Relaxed structures from a DFT study of Si on Ga's site next to Zn on Ga's site in GaAs (F-43m)

They can include metastable forms and reference structures, such as a clean host or a free molecule. Learned potentials proposed many of the starting structures, and made any amorphous part.

A periodic cell (As128Ga126SiZn), relaxed in HSE06:
256
Lattice="-11.3671 11.3671 11.3671 11.3671 -11.3671 11.3671 11.3671 11.3671 -11.3671" pbc="T T T"
As 12.785 9.943 -9.944
As 9.943 12.786 -9.944
Ga 11.362 8.524 -8.518
Ga 8.524 11.362 -8.518
As 7.105 7.105 -7.104
As 12.778 7.104 -7.093
As 9.942 9.942 -7.095
As 7.103 12.778 -7.093
Ga 11.35 5.687 -5.664
Ga 8.52 8.52 -5.668
Ga 5.687 11.35 -5.664
Ga 11.365 11.366 -5.676
As 12.787 4.265 -4.261
As 4.265 12.788 -4.261
As 9.928 7.105 -4.232
As 7.105 9.928 -4.232
Ga 5.712 2.844 -2.844
Ga 11.369 2.843 -2.842
Ga 2.843 5.713 -2.844
Ga 8.495 5.662 -2.826
Ga 14.202 5.69 -2.834
Ga 5.662 8.496 -2.826
Ga 11.356 8.552 -2.826
Ga 2.843 11.369 -2.842
Ga 8.552 11.356 -2.826
Ga 5.69 14.203 -2.834
As 1.431 1.431 -1.42
As 12.789 1.422 -1.421
As 18.47 1.42 -1.421
As 4.289 4.29 -1.384
As 9.958 4.274 -1.42
As 15.629 4.262 -1.422
As 7.065 7.066 -1.371
As 12.779 7.107 -1.419
As 9.926 9.926 -1.413
As 4.273 9.959 -1.42
As 1.422 12.789 -1.421
As 7.107 12.78 -1.419
As 4.262 15.629 -1.422
As 1.42 18.471 -1.421
Ga 0.004 0.004 0.004
Ga 11.359 0.011 -0.002
Ga 17.053 -0.003 0.001
Ga 2.838 2.838 0.028
Ga 14.216 2.838 0.002
Ga 19.888 2.841 0.002
Ga 8.524 2.855 -0.033
Si 5.685 5.685 -0.026
Ga 11.371 5.695 0.031
Ga 17.047 5.684 0.002
Ga 2.854 8.524 -0.033
Zn 8.523 8.522 0.027
Ga 14.2 8.526 0.002
Ga 11.348 11.348 -0.026
Ga 0.011 11.359 -0.002
Ga 5.695 11.371 0.031
Ga 2.838 14.216 0.002
Ga 8.526 14.2 0.002
Ga 5.684 17.047 0.002
Ga -0.003 17.053 0.001
Ga 2.84 19.888 0.002
As 12.781 -1.413 1.42
As 18.472 -1.422 1.423
As 4.261 1.41 1.422
As 9.93 1.441 1.419
As 15.634 1.417 1.422
As 1.409 4.262 1.422
As 7.068 4.312 1.379
As 12.8 4.255 1.421
As 18.468 4.26 1.424
As 4.312 7.069 1.379
As 9.955 7.114 1.413
As 1.44 9.931 1.419
As 12.778 9.946 1.42
As 7.115 9.954 1.413
As -1.414 12.781 1.42
As 4.255 12.8 1.421
As 9.946 12.778 1.42
As 1.416 15.634 1.422
As -1.423 18.473 1.423
As 4.26 18.469 1.424
Ga 17.049 -2.843 2.842
Ga 2.835 -0.008 2.849
Ga 8.522 0.005 2.836
Ga 14.208 0.001 2.842
Ga -0.008 2.836 2.849
Ga 11.369 2.849 2.84
Ga 17.052 2.834 2.85
Ga 5.659 2.853 2.831
Ga 2.852 5.659 2.831
Ga 8.556 5.73 2.829
Ga 14.211 5.682 2.846
Ga 0.004 8.523 2.836
Ga 11.366 8.504 2.838
Ga 5.73 8.556 2.829
Ga 2.848 11.37 2.84
Ga 8.503 11.366 2.837
Ga 0.001 14.209 2.842
Ga 5.682 14.211 2.846
Ga -2.843 17.049 2.842
Ga 2.834 17.052 2.85
As 7.103 1.44 4.245
As 1.439 7.103 4.245
As 7.104 -4.264 4.263
As 4.265 -1.423 4.261
As 9.943 -1.416 4.259
As 15.63 -1.42 4.264
As 1.419 1.419 4.264
As 12.786 1.422 4.262
As -1.423 4.265 4.261
As 4.264 4.264 4.272
As 9.93 4.258 4.253
As 15.633 4.26 4.265
As -4.264 7.104 4.263
As 7.109 7.109 4.262
As 12.797 7.106 4.27
As -1.416 9.943 4.259
As 4.258 9.93 4.253
As 9.947 9.948 4.252
As 1.422 12.786 4.262
As 7.106 12.797 4.27
As -1.42 15.631 4.264
As 4.26 15.633 4.265
Ga 5.68 -5.681 5.687
Ga 11.372 -5.682 5.688
Ga 2.841 -2.841 5.685
Ga 8.522 -2.839 5.68
Ga 14.198 -2.837 5.672
Ga 5.681 0.011 5.673
Ga 11.365 0.003 5.681
Ga -2.841 2.841 5.685
Ga 2.837 2.838 5.689
Ga 8.525 2.844 5.684
Ga 14.21 2.84 5.684
Ga -5.682 5.681 5.687
Ga 0.011 5.681 5.673
Ga 5.692 5.692 5.686
Ga 11.362 5.685 5.674
Ga -2.839 8.522 5.68
Ga 2.844 8.525 5.684
Ga 8.534 8.534 5.68
Ga -5.682 11.372 5.688
Ga 0.003 11.365 5.682
Ga 5.685 11.363 5.674
Ga 11.363 11.363 5.677
Ga -2.838 14.199 5.672
Ga 2.84 14.21 5.684
As 7.103 -7.101 7.108
As 12.8 -7.105 7.117
As 4.26 -4.262 7.106
As 9.943 -4.262 7.103
As 15.623 -4.26 7.087
As 1.424 -1.424 7.101
As 7.102 -1.414 7.097
As 12.787 -1.418 7.103
As -1.425 1.424 7.101
As 4.264 1.422 7.105
As 9.943 1.421 7.104
As -4.262 4.26 7.106
As 1.421 4.264 7.105
As 7.105 4.265 7.105
As 12.783 4.262 7.1
As -7.101 7.103 7.108
As -1.414 7.102 7.097
As 4.264 7.105 7.105
As 9.947 7.106 7.103
As -4.262 9.943 7.103
As 1.421 9.944 7.104
As 7.106 9.948 7.103
As -7.105 12.801 7.117
As -1.418 12.787 7.103
As 4.262 12.783 7.1
As -4.26 15.623 7.087
Ga 11.365 -8.524 8.527
Ga 8.52 -5.679 8.527
Ga 5.679 -2.835 8.522
Ga 11.36 -2.835 8.517
Ga 2.837 0 8.525
Ga 8.523 0.002 8.524
Ga 0 2.837 8.525
Ga 5.683 2.844 8.526
Ga 11.366 2.842 8.524
Ga -2.836 5.679 8.522
Ga 2.844 5.684 8.526
Ga 8.528 5.687 8.525
Ga 14.207 5.681 8.523
Ga -5.679 8.52 8.527
Ga 0.001 8.523 8.524
Ga 5.686 8.528 8.525
Ga 11.369 8.526 8.524
Ga -8.524 11.365 8.527
Ga -2.835 11.36 8.517
Ga 2.842 11.366 8.524
Ga 8.526 11.37 8.524
Ga 5.681 14.208 8.523
As 9.942 -7.105 9.946
As 7.1 -4.259 9.946
As 12.778 -4.26 9.944
As 4.259 -1.421 9.947
As 9.944 -1.42 9.946
As 1.42 1.42 9.948
As 7.103 1.421 9.947
As -1.421 4.259 9.947
As 4.264 4.264 9.948
As 9.946 4.263 9.946
As -4.259 7.1 9.946
As 1.421 7.104 9.947
As 7.107 7.108 9.947
As -7.105 9.942 9.946
As -1.42 9.945 9.946
As 4.263 9.946 9.946
As 9.951 9.951 9.946
As -4.261 12.778 9.944
Ga 11.357 -5.683 11.365
Ga 8.521 -2.841 11.365
Ga 5.68 0 11.365
Ga 2.84 2.84 11.364
Ga 8.529 2.838 11.366
Ga -0.001 5.68 11.365
Ga 5.685 5.686 11.366
Ga -2.841 8.521 11.365
Ga 2.838 8.529 11.366
Ga 8.529 8.529 11.368
Ga -5.683 11.357 11.365
As 4.26 -4.26 12.79
As 9.943 -4.261 12.787
As 7.102 -1.422 12.787
As 4.259 1.419 12.787
As -4.261 4.261 12.79
As 1.419 4.26 12.787
As 7.106 4.261 12.787
As -1.422 7.102 12.787
As 4.26 7.106 12.787
As -4.261 9.943 12.787
Ga 8.522 -5.683 14.207
Ga 5.68 -2.84 14.212
Ga 2.834 -0.005 14.203
Ga 8.527 -0.005 14.204
Ga -0.005 2.835 14.203
Ga 5.682 2.838 14.203
Ga -2.84 5.681 14.212
Ga 2.838 5.683 14.203
Ga -5.684 8.522 14.207
Ga -0.006 8.528 14.204
As 4.261 -1.415 15.635
As 1.42 1.421 15.63
As 7.105 1.416 15.624
As -1.415 4.261 15.635
As 4.26 4.261 15.624
As 1.416 7.105 15.624
Ga 2.842 2.842 17.047
Ga 5.68 5.681 17.04
Ga 2.847 -2.843 17.056
Ga -2.843 2.847 17.056
As 1.422 -1.418 18.471
As -1.418 1.422 18.471

A periodic cell (As128Ga126SiZn), relaxed in DD-r2SCAN (8.6% exact exchange):
256
Lattice="-11.3151 11.3151 11.3151 11.3151 -11.3151 11.3151 11.3151 11.3151 -11.3151" pbc="T T T"
As 12.727 9.898 -9.898
As 9.897 12.727 -9.898
Ga 11.31 8.485 -8.478
Ga 8.485 11.31 -8.478
As 7.072 7.072 -7.071
As 12.72 7.071 -7.061
As 9.897 9.897 -7.062
As 7.071 12.72 -7.061
Ga 11.313 11.314 -5.65
Ga 11.299 5.661 -5.638
Ga 8.481 8.481 -5.643
Ga 5.661 11.299 -5.638
As 12.729 4.246 -4.241
As 9.883 7.073 -4.213
As 7.073 9.883 -4.213
As 4.245 12.729 -4.241
Ga 11.317 2.831 -2.829
Ga 8.458 5.638 -2.813
Ga 14.138 5.664 -2.821
Ga 5.638 8.458 -2.813
Ga 11.303 8.513 -2.812
Ga 2.83 11.317 -2.829
Ga 8.513 11.304 -2.812
Ga 5.664 14.138 -2.821
As 1.424 1.424 -1.414
As 12.731 1.416 -1.414
As 18.386 1.414 -1.415
As 15.557 4.243 -1.415
As 4.268 4.268 -1.38
As 9.913 4.254 -1.413
As 7.04 7.04 -1.365
As 12.721 7.075 -1.412
As 4.254 9.913 -1.413
As 9.878 9.879 -1.405
As 1.415 12.731 -1.414
As 7.074 12.721 -1.412
As 4.243 15.558 -1.415
As 1.414 18.386 -1.415
Ga 0.004 0.004 0.004
Ga 11.307 0.011 -0.002
Ga 16.975 -0.002 0.001
Ga 2.824 2.825 0.028
Ga 8.486 2.84 -0.032
Ga 14.15 2.826 0.003
Ga 19.797 2.828 0.003
Si 5.661 5.661 -0.026
Ga 11.317 5.67 0.031
Ga 16.969 5.658 0.003
Ga 2.84 8.487 -0.032
Zn 8.485 8.485 0.027
Ga 14.135 8.487 0.002
Ga 0.01 11.308 -0.002
Ga 5.669 11.318 0.031
Ga 11.295 11.295 -0.025
Ga 8.487 14.135 0.002
Ga 2.825 14.15 0.003
Ga -0.003 16.975 0.001
Ga 5.658 16.969 0.003
Ga 2.827 19.797 0.003
As 12.723 -1.407 1.414
As 18.388 -1.416 1.416
As 4.242 1.403 1.416
As 9.886 1.433 1.413
As 15.562 1.41 1.416
As 1.403 4.242 1.416
As 12.74 4.237 1.415
As 18.384 4.241 1.417
As 7.039 4.29 1.376
As 4.289 7.04 1.376
As 9.906 7.085 1.405
As 1.433 9.886 1.413
As 7.084 9.907 1.405
As 12.719 9.901 1.413
As -1.408 12.723 1.414
As 4.237 12.741 1.415
As 9.9 12.72 1.413
As 1.41 15.563 1.416
As -1.416 18.388 1.416
As 4.241 18.384 1.417
Ga 11.31 -2.826 2.825
Ga 16.971 -2.83 2.829
Ga 2.822 -0.008 2.836
Ga 8.483 0.004 2.824
Ga 14.144 0.001 2.83
Ga -0.008 2.823 2.836
Ga 5.633 2.839 2.82
Ga 11.318 2.836 2.828
Ga 16.974 2.822 2.837
Ga 2.838 5.634 2.82
Ga 8.518 5.704 2.817
Ga 14.146 5.657 2.833
Ga 0.004 8.484 2.824
Ga 5.704 8.518 2.817
Ga 11.313 8.465 2.824
Ga -2.827 11.31 2.825
Ga 2.835 11.318 2.828
Ga 8.465 11.313 2.824
Ga 0.001 14.144 2.83
Ga 5.656 14.146 2.833
Ga -2.83 16.971 2.829
Ga 2.821 16.974 2.837
As 7.071 -4.244 4.244
As 4.245 -1.417 4.242
As 9.897 -1.41 4.24
As 15.559 -1.413 4.244
As 1.412 1.413 4.245
As 7.071 1.432 4.227
As 12.727 1.416 4.242
As -1.417 4.246 4.242
As 9.885 4.239 4.234
As 15.561 4.241 4.246
As -4.245 7.072 4.243
As 1.432 7.071 4.227
As 7.076 7.077 4.243
As -1.41 9.898 4.24
As 4.239 9.886 4.234
As 9.902 9.902 4.233
As 1.415 12.728 4.242
As -1.414 15.559 4.244
As 4.241 15.561 4.246
As 4.244 4.245 4.253
As 12.738 7.074 4.25
As 7.073 12.738 4.25
Ga 14.134 -2.824 5.647
Ga 5.655 0.01 5.648
Ga 0.01 5.655 5.648
Ga 11.311 5.659 5.648
Ga 5.659 11.311 5.648
Ga -2.824 14.134 5.647
Ga 5.654 -5.655 5.661
Ga 11.319 -5.656 5.662
Ga 2.828 -2.827 5.659
Ga 8.483 -2.825 5.654
Ga 11.313 0.003 5.656
Ga -2.828 2.828 5.659
Ga 2.824 2.825 5.663
Ga 8.486 2.832 5.659
Ga 14.145 2.828 5.659
Ga -5.656 5.655 5.661
Ga 5.666 5.666 5.66
Ga -2.826 8.483 5.654
Ga 2.831 8.486 5.659
Ga 8.495 8.495 5.655
Ga -5.656 11.32 5.662
Ga 0.003 11.313 5.656
Ga 11.311 11.311 5.652
Ga 2.827 14.145 5.659
As 7.07 -7.068 7.075
As 12.741 -7.073 7.084
As 4.241 -4.242 7.074
As 9.898 -4.242 7.07
As 15.552 -4.24 7.055
As 1.417 -1.418 7.07
As 7.07 -1.407 7.066
As 12.728 -1.411 7.071
As -1.418 1.417 7.07
As 4.244 1.415 7.073
As 9.898 1.415 7.071
As -4.243 4.241 7.074
As 1.415 4.244 7.073
As 7.073 4.245 7.073
As 12.725 4.242 7.068
As -7.069 7.071 7.075
As -1.408 7.07 7.066
As 4.245 7.073 7.073
As 9.902 7.074 7.07
As -4.242 9.898 7.07
As 1.414 9.898 7.071
As 7.073 9.902 7.07
As -7.073 12.741 7.084
As -1.411 12.729 7.071
As 4.242 12.725 7.068
As -4.24 15.552 7.055
Ga 11.313 -8.485 8.488
Ga 8.481 -5.653 8.488
Ga 14.144 -5.629 8.483
Ga 5.653 -2.823 8.484
Ga 11.308 -2.822 8.479
Ga 2.824 0 8.486
Ga 8.484 0.002 8.486
Ga 0 2.824 8.486
Ga 5.657 2.831 8.487
Ga 11.314 2.829 8.486
Ga -2.823 5.653 8.484
Ga 2.831 5.658 8.487
Ga 8.489 5.661 8.486
Ga 14.142 5.655 8.485
Ga -5.654 8.481 8.488
Ga 0.002 8.484 8.486
Ga 5.66 8.489 8.486
Ga 11.317 8.487 8.486
Ga -8.485 11.313 8.488
Ga -2.822 11.308 8.479
Ga 2.829 11.315 8.486
Ga 8.487 11.318 8.486
Ga -5.629 14.145 8.483
Ga 5.655 14.143 8.485
As 9.896 -7.072 9.901
As 7.068 -4.24 9.9
As 12.72 -4.241 9.899
As 4.239 -1.414 9.901
As 9.899 -1.413 9.901
As 1.413 1.413 9.903
As 7.071 1.415 9.901
As -1.414 4.24 9.901
As 4.244 4.245 9.902
As 9.901 4.243 9.901
As -4.24 7.068 9.9
As 1.414 7.071 9.901
As 7.075 7.075 9.901
As -7.073 9.896 9.901
As -1.414 9.899 9.901
As 4.243 9.901 9.901
As 9.905 9.906 9.9
As -4.241 12.72 9.899
Ga 11.305 -5.657 11.313
Ga 8.482 -2.827 11.313
Ga 5.654 0 11.314
Ga 2.826 2.827 11.312
Ga 8.49 2.825 11.315
Ga -0.001 5.654 11.314
Ga 5.659 5.66 11.315
Ga -2.828 8.482 11.313
Ga 2.825 8.49 11.315
Ga 8.49 8.49 11.316
Ga -5.657 11.306 11.313
As 4.241 -4.241 12.732
As 9.898 -4.242 12.729
As 7.069 -1.415 12.729
As 4.24 1.413 12.729
As -4.241 4.241 12.732
As 1.412 4.24 12.729
As 7.073 4.241 12.728
As -1.415 7.07 12.729
As 4.241 7.074 12.728
As -4.242 9.898 12.729
Ga 8.483 -5.657 14.143
Ga 5.654 -2.827 14.147
Ga 2.821 -0.005 14.139
Ga -0.005 2.822 14.139
Ga 5.657 2.825 14.139
Ga -2.827 5.655 14.147
Ga 2.825 5.657 14.139
Ga -5.658 8.483 14.143
As 4.241 -1.408 15.563
As 1.414 1.414 15.559
As 7.072 1.41 15.553
As -1.409 4.241 15.563
As 4.241 4.241 15.553
As 1.41 7.072 15.553
Ga 2.833 -2.83 16.978
Ga -2.83 2.833 16.978
Ga 2.829 2.829 16.969
Ga 5.654 5.655 16.963
As 1.415 -1.411 18.387
As -1.411 1.416 18.387

A periodic cell (As128Ga126SiZn), relaxed in r2SCAN:
256
Lattice="-11.3357 11.3357 11.3357 11.3357 -11.3357 11.3357 11.3357 11.3357 -11.3357" pbc="T T T"
As 12.75 9.915 -9.916
As 9.915 12.75 -9.916
Ga 11.331 8.501 -8.494
Ga 8.5 11.331 -8.494
As 7.085 7.085 -7.084
As 12.743 7.084 -7.073
As 9.915 9.915 -7.075
As 7.084 12.743 -7.073
Ga 8.497 8.497 -5.653
Ga 11.334 11.334 -5.66
Ga 11.319 5.672 -5.648
Ga 5.671 11.319 -5.648
As 12.752 4.253 -4.249
As 9.901 7.086 -4.221
As 7.086 9.901 -4.221
As 4.253 12.753 -4.249
Ga 11.338 2.836 -2.834
Ga 8.473 5.649 -2.818
Ga 14.163 5.675 -2.826
Ga 5.649 8.474 -2.818
Ga 11.323 8.528 -2.816
Ga 2.836 11.338 -2.834
Ga 8.528 11.324 -2.816
Ga 5.674 14.164 -2.826
As 1.427 1.427 -1.416
As 12.754 1.418 -1.417
As 18.419 1.417 -1.417
As 4.275 4.276 -1.383
As 9.931 4.262 -1.415
As 15.586 4.251 -1.418
As 7.055 7.056 -1.366
As 12.744 7.088 -1.414
As 4.262 9.931 -1.415
As 9.894 9.894 -1.405
As 7.087 12.744 -1.415
As 1.418 12.754 -1.417
As 4.25 15.586 -1.418
As 1.416 18.42 -1.417
Ga 0.004 0.004 0.004
Ga 11.328 0.011 -0.002
Ga 17.006 -0.002 0.001
Ga 2.83 2.83 0.028
Ga 8.502 2.846 -0.032
Ga 14.176 2.831 0.003
Ga 19.833 2.833 0.003
Si 5.672 5.672 -0.026
Ga 11.337 5.681 0.031
Ga 17 5.669 0.003
Ga 2.845 8.502 -0.032
Zn 8.5 8.501 0.027
Ga 14.16 8.503 0.002
Ga 0.01 11.328 -0.002
Ga 5.68 11.338 0.031
Ga 11.315 11.315 -0.025
Ga 2.831 14.176 0.003
Ga 8.502 14.161 0.002
Ga -0.003 17.006 0.001
Ga 5.668 17 0.003
Ga 2.833 19.833 0.003
As 12.746 -1.41 1.417
As 18.421 -1.418 1.419
As 4.25 1.406 1.419
As 9.904 1.436 1.416
As 15.591 1.413 1.418
As 12.763 4.245 1.417
As 18.417 4.249 1.42
As 1.405 4.25 1.419
As 7.053 4.297 1.38
As 4.297 7.053 1.38
As 9.922 7.1 1.405
As 1.436 9.904 1.416
As 7.099 9.923 1.405
As 12.742 9.918 1.416
As -1.41 12.746 1.416
As 9.918 12.743 1.416
As 4.245 12.764 1.417
As 1.413 15.591 1.418
As -1.419 18.422 1.419
As 4.248 18.418 1.42
Ga 11.33 -2.832 2.83
Ga 17.002 -2.835 2.834
Ga 2.828 -0.008 2.841
Ga 8.499 0.005 2.829
Ga 14.169 0.001 2.835
Ga -0.008 2.828 2.841
Ga 5.644 2.844 2.825
Ga 11.338 2.841 2.833
Ga 17.005 2.827 2.842
Ga 2.844 5.644 2.825
Ga 8.533 5.715 2.821
Ga 14.171 5.667 2.839
Ga 0.004 8.499 2.829
Ga 5.715 8.534 2.822
Ga 11.333 8.48 2.828
Ga -2.832 11.331 2.83
Ga 2.841 11.339 2.833
Ga 8.48 11.333 2.829
Ga 0.001 14.17 2.835
Ga 5.667 14.172 2.838
Ga -2.835 17.002 2.834
Ga 2.826 17.005 2.842
As 4.253 -1.419 4.25
As 9.915 -1.412 4.248
As 7.084 1.435 4.234
As 9.904 4.248 4.241
As -1.42 4.253 4.25
As 1.435 7.084 4.234
As -1.412 9.916 4.248
As 4.247 9.904 4.241
As 9.92 9.92 4.24
As 7.084 -4.252 4.251
As 15.587 -1.416 4.252
As 1.415 1.415 4.253
As 12.751 1.418 4.25
As 15.589 4.249 4.254
As 4.252 4.252 4.26
As -4.252 7.085 4.251
As 7.09 7.09 4.25
As 12.76 7.087 4.258
As 1.418 12.751 4.25
As 7.086 12.761 4.258
As -1.416 15.588 4.252
As 4.249 15.59 4.254
Ga 5.665 -5.665 5.671
Ga 11.34 -5.666 5.672
Ga 2.833 -2.833 5.67
Ga 8.498 -2.831 5.664
Ga 14.16 -2.829 5.657
Ga 5.665 0.01 5.658
Ga 11.334 0.003 5.666
Ga -2.833 2.833 5.67
Ga 2.829 2.83 5.674
Ga 8.501 2.837 5.669
Ga 14.171 2.833 5.669
Ga -5.666 5.665 5.671
Ga 0.01 5.665 5.658
Ga 5.676 5.677 5.67
Ga 11.332 5.669 5.659
Ga -2.831 8.499 5.664
Ga 2.837 8.502 5.669
Ga 8.51 8.511 5.665
Ga -5.666 11.34 5.672
Ga 0.003 11.334 5.666
Ga 5.669 11.332 5.659
Ga 11.331 11.332 5.662
Ga -2.83 14.16 5.657
Ga 2.832 14.171 5.669
As 7.083 -7.081 7.088
As 12.764 -7.086 7.097
As 4.248 -4.25 7.087
As 9.916 -4.25 7.083
As 15.58 -4.248 7.068
As 1.419 -1.42 7.083
As 7.083 -1.41 7.078
As 12.752 -1.414 7.083
As -1.421 1.419 7.083
As 4.252 1.418 7.086
As 9.916 1.417 7.084
As -4.25 4.249 7.087
As 1.417 4.252 7.086
As 7.085 4.253 7.086
As 12.748 4.25 7.08
As -7.082 7.083 7.088
As -1.41 7.083 7.078
As 4.253 7.086 7.086
As 9.92 7.086 7.083
As -4.25 9.916 7.083
As 1.417 9.916 7.084
As 7.086 9.92 7.083
As 4.25 12.748 7.08
As -7.086 12.764 7.097
As -1.414 12.752 7.083
As -4.248 15.581 7.068
Ga 11.333 -8.5 8.503
Ga 8.497 -5.664 8.503
Ga 14.17 -5.639 8.498
Ga 5.663 -2.828 8.499
Ga 11.328 -2.827 8.494
Ga 2.829 0 8.502
Ga 8.499 0.002 8.501
Ga 0 2.829 8.502
Ga 5.668 2.836 8.503
Ga 11.335 2.834 8.501
Ga -2.828 5.664 8.499
Ga 2.836 5.668 8.503
Ga 8.504 5.671 8.502
Ga 14.168 5.666 8.5
Ga -5.664 8.497 8.503
Ga 0.002 8.5 8.501
Ga 5.671 8.505 8.502
Ga 11.338 8.503 8.501
Ga -8.501 11.334 8.503
Ga -2.827 11.329 8.494
Ga 2.834 11.335 8.501
Ga 8.503 11.338 8.501
Ga -5.64 14.17 8.498
Ga 5.665 14.169 8.5
As 9.914 -7.085 9.919
As 7.08 -4.247 9.918
As 12.743 -4.248 9.917
As 4.247 -1.417 9.919
As 9.917 -1.416 9.919
As 1.415 1.415 9.921
As 7.084 1.417 9.919
As -1.417 4.247 9.919
As 4.252 4.252 9.92
As 9.919 4.251 9.919
As -4.248 7.081 9.918
As 1.417 7.084 9.919
As 7.088 7.088 9.919
As -7.085 9.914 9.919
As -1.416 9.917 9.919
As 4.251 9.919 9.919
As 9.923 9.924 9.918
As -4.249 12.743 9.917
Ga 11.326 -5.667 11.334
Ga 8.497 -2.833 11.334
Ga 5.664 0 11.334
Ga 2.831 2.832 11.332
Ga 8.505 2.83 11.335
Ga -0.001 5.664 11.334
Ga 5.67 5.67 11.335
Ga -2.833 8.498 11.334
Ga 2.83 8.506 11.335
Ga 8.505 8.506 11.337
Ga -5.667 11.326 11.334
As 4.248 -4.248 12.755
As 9.916 -4.249 12.752
As 7.082 -1.417 12.752
As 4.248 1.415 12.752
As -4.249 4.249 12.755
As 1.415 4.248 12.752
As 7.086 4.249 12.751
As -1.418 7.082 12.752
As 4.249 7.087 12.752
As -4.25 9.916 12.752
Ga 8.498 -5.668 14.169
Ga 5.664 -2.832 14.173
Ga 2.826 -0.005 14.164
Ga -0.005 2.826 14.164
Ga 5.667 2.831 14.164
Ga -2.832 5.665 14.173
Ga 2.83 5.667 14.164
Ga -5.668 8.499 14.169
As 4.249 -1.411 15.591
As 1.416 1.417 15.587
As 7.085 1.413 15.581
As -1.411 4.249 15.591
As 4.249 4.249 15.581
As 1.412 7.085 15.581
Ga 2.838 -2.835 17.009
Ga -2.836 2.838 17.009
Ga 2.834 2.834 17
Ga 5.665 5.665 16.994
As 1.418 -1.414 18.42
As -1.414 1.418 18.42
